Task: estimate the r2SCAN+rVV10 result for rock salt YP in Fm-3m.
Answer: relative energy of the zinc-blende form 610 meV per atom